Simulation summary

Within GGA-PBEsol, Al3BN2P2 (P-4m2) (remark: doubtful: the gap is so narrow that the bands may be inverted) is found to have a hole mass (harmonic mean over directions) of 0.421 m_e.
Within GGA-PBEsol, monoclinic Ba2WO5 (C2/c, No. 15) (remark: doubtful) is found to have a hole mass (harmonic mean over directions) of 2.104 m_e.
hexagonal NaNbTe2 (P-6m2, No. 187) was studied in r²SCAN (remark: doubtful), where its hole mass (harmonic mean over directions) equals 0.948 m_e.
Within r²SCAN, RbZnCdBO3Cl2 (R3) is found to have a hole mass (harmonic mean over directions) of 2.418 m_e, a highest zone-centre vibration of the computed cell of 1253 cm⁻¹ and an energy of mixing from RbZn2BO3Cl2 and RbCd2BO3Cl2 in the R32 structure of -1.919 meV/atom.